Q: What does HSE06 + SOC give for CdInAsS (R3m)?
A: The Seebeck coefficient α at 600 K without doping is -414 μV K⁻¹ and the Seebeck coefficient α at 900 K without doping is -298 μV K⁻¹.

Q: What does r²SCAN + SOC give for SrCdGe (Pnma) (remark: The undoped crystal's own electrons and holes change the coefficient by 10 μV/K or more up to 10²⁰ per cm³ at 300 K, up to 10²⁰ at 600 K and up to 10²¹ at 900 K, and the second set's often at heavier doping and lower temperature too. Those values, of which some even have their sign reversed, hang on the overlap, and on giving electrons and holes the same relaxation time. r2SCAN can close a real gap. HSE06 gives these bands no gap)?
A: The thermoelectric power of the undoped crystal parallel to the c axis at 300 K is -32 μV K⁻¹, the thermoelectric power of the undoped crystal parallel to the c axis at 600 K is -39 μV K⁻¹ and the thermoelectric power of the undoped crystal parallel to the c axis at 900 K is -45 μV K⁻¹.

Q: What does HSE06 + SOC give for SrYAgTe2Se (Cmcm)?
A: The intrinsic Seebeck coefficient along the a axis at 900 K is -124 μV K⁻¹, the Seebeck coefficient Sb of the undoped material at 900 K is 192 μV K⁻¹ and the thermoelectric power of the undoped crystal parallel to the c axis at 900 K is -81 μV K⁻¹.

Q: What does r²SCAN + SOC give for InGa7Sb8 (F-43m) (remark: The undoped crystal's own electrons and holes change the coefficient by 10 μV/K or more up to 10¹⁸ per cm³ at 300 K, up to 10¹⁹ at 600 K and up to 10¹⁹ at 900 K, and the second set's often at heavier doping and lower temperature too. Those values, of which some even have their sign reversed, hang on the gap, and on giving electrons and holes the same relaxation time. r2SCAN usually makes a gap too narrow. HSE06 gives these bands a gap of 0.42 eV)?
A: The Seebeck coefficient α at 300 K without doping is -94 μV K⁻¹, the Seebeck coefficient α at 600 K without doping is -82 μV K⁻¹ and the Seebeck coefficient α at 900 K without doping is -110 μV K⁻¹.

Task: estimate the HSE06 + SOC result for Zr2TiSe6 (C2/m).
Answer: Seebeck coefficient α at 300 K without doping 260 μV K⁻¹, Seebeck coefficient α at 600 K without doping 122 μV K⁻¹ and Seebeck coefficient α at 900 K without doping 86 μV K⁻¹

Task: estimate the HSE06 + SOC result for 3R-molybdenum sulfoselenide.
Answer: intrinsic Seebeck coefficient along the a axis at 900 K -64 μV K⁻¹ and thermoelectric power of the undoped crystal parallel to the c axis at 900 K -77 μV K⁻¹

Q: What does r²SCAN + SOC give for HgCdTeSe (R3m) (remark: The undoped crystal's own electrons and holes change the coefficient by 10 μV/K or more up to 10¹⁹ per cm³ at 300 K, up to 10¹⁹ at 600 K and up to 10²⁰ at 900 K, and the second set's often at heavier doping and lower temperature too. Those values, of which some even have their sign reversed, hang on the overlap, and on giving electrons and holes the same relaxation time. r2SCAN can close a real gap. HSE06 gives these bands a gap of 0.10 eV)?
A: The Seebeck coefficient α at 300 K without doping is -18 μV K⁻¹, the Seebeck coefficient α at 600 K without doping is -32 μV K⁻¹ and the Seebeck coefficient α at 900 K without doping is -40 μV K⁻¹.

Q: What does HSE06 + SOC give for Ag2GeTe3 (Cmc21)?
A: The intrinsic Seebeck coefficient along the a axis at 300 K is -670 μV K⁻¹, the intrinsic Seebeck coefficient along the a axis at 600 K is -344 μV K⁻¹, the intrinsic Seebeck coefficient along the a axis at 900 K is -204 μV K⁻¹, the Seebeck coefficient Sb of the undoped material at 300 K is -402 μV K⁻¹, the Seebeck coefficient Sb of the undoped material at 600 K is -139 μV K⁻¹ and the Seebeck coefficient Sb of the undoped material at 900 K is 7 μV K⁻¹.